Calculated properties

formula, symmetry, theory, density [g/cm^3], E_compound − E_competing phases [meV/atom]
LiCo7O8, I4/mmm, r²SCAN+U, 6.00, 44